First-principles data

[DFT-r2SCAN] copper nickel oxide CuNi4O5 (C2, no. 5): formation energy from the elements = -1.07 eV atom⁻¹
[r2SCAN+rVV10] barium lead bromide BaPbBr4 (I41/amd, no. 141): average volume per atom = 35.0 Å³ per atom
[DFT-r2SCAN] Hf3Ta5V16 (P-43m): bulk elastic modulus = 168 GPa
[DFT-r2SCAN] Cs4MoO4(O2) (C2): formation energy from the elements = -1.83 eV atom⁻¹
[DFT-HSE06] thallium lead zirconium selenide Tl2PbZrSe4 (C2/c, no. 15): calculated minimum vertical gap between the valence and conduction bands = 1.73 eV
[r2SCAN+U+rVV10] manganese fluoride Mn3F8 (C2/m, no. 12): volumetric mass density = 3.63 g/cc, decomposition energy ΔEd (compound minus competing phases) = 20 meV/atom
[DFT-r2SCAN] CrSi2N4 (P63/mmc, no. 194): formation energy from the elements = -0.96 eV atom⁻¹
[DFT-r2SCAN] lead copper oxide Pb4CuO5 (C2/m, no. 12): average volume per atom = 20.5 Å³ per atom
[r2SCAN+D4] IrSeBr (P63mc): net magnetization = 0.00 μB/atom
[the learned potential PET-OMATPES, at its own relaxed structure and not DFT's] MnZnSn intermetallic (P4/nmm, no. 129): V (MLIP-relaxed) = 18.53 Å³ per atom, formation energy from geometry optimization with a machine learning interatomic potential alone = -0.089 eV atom⁻¹, MLIP E_hull (MLIP-relaxed structure) = 37 meV/atom
[DFT-r2SCAN] ordered Na0.5Li0.5CrS2 (Imma, no. 74): volumetric mass density = 3.25 g/cc, decomposition energy ΔEd (compound minus competing phases) = 32 meV/atom, E_coh per atom = 3.93 eV atom⁻¹
[DFT-r2SCAN] Zn2Si2BN5 (P21, no. 4): volumetric mass density = 4.80 g/cc, decomposition energy ΔEd (compound minus competing phases) = 152 meV/atom, E_coh per atom = 5.14 eV atom⁻¹
[DFT-r2SCAN] TaNiP (Pnma): bulk elastic modulus = 248 GPa
[DFT-r2SCAN] lanthanum cobalt nickel phosphide LaCoNiP2 (I-4m2, no. 119): average volume per atom = 16.1 Å³ per atom
[r2SCAN+rVV10] zinc beryllium telluride ZnBe2Te3 (Imm2, no. 44): shear modulus = 36 GPa, tensile modulus = 89 GPa
[r2SCANh] sodium palladium sulfide Na2PdS2 (Cmc21, no. 36): average volume per atom = 19.9 Å³ per atom
[DFT-r2SCAN] KVSb (P4/nmm) (remark: the magnetic order is undecided): net magnetization = 1.00 μB/atom
[DFT-r2SCAN] Cu2S (copper(I) sulfide) (Cmcm, no. 63): bulk elastic modulus = 58 GPa
[r2SCAN+D4] RhO(OH) (Fdd2): volumetric mass density = 6.92 g/cc
[DFT-r2SCAN] BaZnCO3F2 (P63/m, no. 176): formation energy from the elements = -2.57 eV atom⁻¹
[DFT-PBE] thorium cobalt antimonide ThCoSb (F-43m, no. 216): formation energy from the elements = -0.70 eV atom⁻¹
[DFT-HSE06] barium samarium oxide Ba3Sm4O9 (R3, no. 146) (remark: 4f levels left out): calculated minimum vertical gap between the valence and conduction bands = 4.66 eV
[DFT-HSE06] lanthanum nickel cobalt oxide La2NiCoO6 (R-3, no. 148): net magnetization = 0.30 μB/atom
[DFT-r2SCAN] NaPt6Zn4In intermetallic (P4/mmm, no. 123): net magnetization = 0.00 μB/atom